{"formula": "tetragonal Sr₂Pd₃SnGe₄", "sg": "P4̄m2, No. 115", "xc": "DFT (r2SCAN)", "real part ε_1 of the complex permittivity for 633 nm light": -5.7, "imaginary permittivity ε″ at 633 nm": 16}
{"formula": "monoclinic Ca₂MgIr₂Sn₃", "sg": "Cm, No. 8", "xc": "DFT (r2SCAN)", "real part ε_1 of the complex permittivity for 633 nm light": 1.3, "imaginary permittivity ε″ at 633 nm": 11}
{"formula": "PtAu4Zn5", "sg": "P4/mmm", "xc": "DFT (r2SCAN)", "real part ε_1 of the complex permittivity for 633 nm light": -15, "imaginary permittivity ε″ at 633 nm": 6.5}
{"formula": "orthorhombic SrMg₂Ag", "sg": "Cmcm, No. 63", "xc": "DFT (r2SCAN)", "real part ε_1 of the complex permittivity for 633 nm light": -5.3, "imaginary permittivity ε″ at 633 nm": 14}
{"formula": "orthorhombic CaLaPdAu", "sg": "Amm2, No. 38", "xc": "DFT (r2SCAN)", "real part ε_1 of the complex permittivity for 633 nm light": -0.35, "imaginary permittivity ε″ at 633 nm": 11}
{"formula": "Mg3Ni8Sn", "sg": "R3m", "xc": "DFT (r2SCAN)", "real part ε_1 of the complex permittivity for 633 nm light": -11, "imaginary permittivity ε″ at 633 nm": 16}
{"formula": "tetragonal Cr₂MnRu", "sg": "P4mm, No. 99", "xc": "DFT (r2SCAN)", "real part ε_1 of the complex permittivity for 633 nm light": 15, "imaginary permittivity ε″ at 633 nm": 26}
{"formula": "orthorhombic Y₂In₃Ga₂", "sg": "Cmmm, No. 65", "xc": "DFT (r2SCAN)", "real part ε_1 of the complex permittivity for 633 nm light": -7.0, "imaginary permittivity ε″ at 633 nm": 23}
{"formula": "Ba2CaAu4Ga3", "sg": "P-4m2", "xc": "DFT (r2SCAN)", "real part ε_1 of the complex permittivity for 633 nm light": -6.6, "imaginary permittivity ε″ at 633 nm": 16}
{"formula": "CaCo2GeC", "sg": "Cmcm", "xc": "DFT (r2SCAN)", "real part ε_1 of the complex permittivity for 633 nm light": 5.7, "imaginary permittivity ε″ at 633 nm": 21}
{"formula": "YTi2Al20", "sg": "Fd-3m", "xc": "DFT (r2SCAN)", "real part ε_1 of the complex permittivity for 633 nm light": -17, "imaginary permittivity ε″ at 633 nm": 30}
{"formula": "trigonal Zr₈Ge₂C₃N₃", "sg": "P3̄m1, No. 164", "xc": "DFT (r2SCAN)", "real part ε_1 of the complex permittivity for 633 nm light": -4.5, "imaginary permittivity ε″ at 633 nm": 22}
{"formula": "tetragonal CuGa₄Al", "sg": "I4/mcm, No. 140", "xc": "DFT (r2SCAN)", "real part ε_1 of the complex permittivity for 633 nm light": -36, "imaginary permittivity ε″ at 633 nm": 43}
{"formula": "tetragonal Pd₅Cu₂Sn", "sg": "I4/mmm, No. 139", "xc": "DFT (r2SCAN)", "real part ε_1 of the complex permittivity for 633 nm light": -8.1, "imaginary permittivity ε″ at 633 nm": 17}
{"formula": "monoclinic HfZnGa", "sg": "C2/m, No. 12", "xc": "DFT (r2SCAN)", "real part ε_1 of the complex permittivity for 633 nm light": 7.0, "imaginary permittivity ε″ at 633 nm": 18}
{"formula": "V4AlGeC2", "sg": "P-6m2", "xc": "DFT (r2SCAN)", "real part ε_1 of the complex permittivity for 633 nm light": 3.7, "imaginary permittivity ε″ at 633 nm": 17}
{"formula": "Mg8Rh4B", "sg": "Fd-3m", "xc": "DFT (r2SCAN)", "real part ε_1 of the complex permittivity for 633 nm light": -6.7, "imaginary permittivity ε″ at 633 nm": 18}
{"formula": "cubic ScNbMo₄", "sg": "F4̄3m, No. 216", "xc": "DFT (r2SCAN)", "real part ε_1 of the complex permittivity for 633 nm light": 0.58, "imaginary permittivity ε″ at 633 nm": 42}
{"formula": "Mg6AuIn", "sg": "P-6m2", "xc": "DFT (r2SCAN)", "real part ε_1 of the complex permittivity for 633 nm light": -23, "imaginary permittivity ε″ at 633 nm": 20}
{"formula": "ZrTiRh4Zn2", "sg": "P4/mmm", "xc": "DFT (r2SCAN)", "real part ε_1 of the complex permittivity for 633 nm light": -0.71, "imaginary permittivity ε″ at 633 nm": 17}
{"formula": "monoclinic ordered Zr₀.₅Ti₀.₅Te₂", "sg": "C2/m, No. 12", "xc": "r2SCAN+rVV10", "real part ε_1 of the complex permittivity for 633 nm light": 2.4, "imaginary permittivity ε″ at 633 nm": 7.2}
{"formula": "monoclinic Ca₃Mg₂Ag₄", "sg": "C2/m, No. 12", "xc": "DFT (r2SCAN)", "real part ε_1 of the complex permittivity for 633 nm light": -12, "imaginary permittivity ε″ at 633 nm": 7.5}
{"formula": "monoclinic Hf₂AuAl₂", "sg": "C2/m, No. 12", "xc": "DFT (r2SCAN)", "real part ε_1 of the complex permittivity for 633 nm light": -0.48, "imaginary permittivity ε″ at 633 nm": 19}
{"formula": "tetragonal La₂Pd₂Pt₄Si", "sg": "I4/mmm, No. 139", "xc": "DFT (r2SCAN)", "real part ε_1 of the complex permittivity for 633 nm light": -2.2, "imaginary permittivity ε″ at 633 nm": 18}
{"formula": "tetragonal CaLa₂Ir₂", "sg": "P4/mbm, No. 127", "xc": "DFT (r2SCAN)", "real part ε_1 of the complex permittivity for 633 nm light": 0.73, "imaginary permittivity ε″ at 633 nm": 23}
{"formula": "Ag4SnSb", "sg": "P4mm", "xc": "DFT (r2SCAN)", "real part ε_1 of the complex permittivity for 633 nm light": -4.0, "imaginary permittivity ε″ at 633 nm": 16}
{"formula": "tetragonal V₃As₂", "sg": "P4/m, No. 83", "xc": "DFT (r2SCAN)", "real part ε_1 of the complex permittivity for 633 nm light": 5.7, "imaginary permittivity ε″ at 633 nm": 19}
{"formula": "Sr4YZn5", "sg": "P4/mmm", "xc": "DFT (r2SCAN)", "real part ε_1 of the complex permittivity for 633 nm light": -5.4, "imaginary permittivity ε″ at 633 nm": 12}
{"formula": "TiRu6Si5", "sg": "Cmmm", "xc": "DFT (r2SCAN)", "real part ε_1 of the complex permittivity for 633 nm light": 15, "imaginary permittivity ε″ at 633 nm": 13}
{"formula": "cubic YMgAuGa", "sg": "F4̄3m, No. 216", "xc": "DFT (r2SCAN)", "real part ε_1 of the complex permittivity for 633 nm light": -1.0, "imaginary permittivity ε″ at 633 nm": 23}
{"formula": "orthorhombic Y₃Co₂Si₇", "sg": "Cmmm, No. 65", "xc": "DFT (r2SCAN)", "real part ε_1 of the complex permittivity for 633 nm light": 10, "imaginary permittivity ε″ at 633 nm": 26}
{"formula": "orthorhombic HfNiPd", "sg": "Amm2, No. 38", "xc": "DFT (r2SCAN)", "real part ε_1 of the complex permittivity for 633 nm light": 5.7, "imaginary permittivity ε″ at 633 nm": 19}